Calculated properties

Formula  System  Method  Remark  Quadrupole coupling C_Q of ¹⁷O [MHz]  Field-gradient asymmetry η
amorphous InGaZnO4  O atom (bonded to 1 In, 1 Ga and 1 Zn; 3.81 Å from the defect) at interstitial H (charge +1; as a hydroxyl; nearest metals Zn at 2.3 Å, Zn at 2.6 Å, Zn at 2.6 Å, Zn at 2.7 Å and Ga at 2.8 Å)  r2SCAN meta-GGA  such values missed their lab check; a learned potential made the glass  2.92  0.55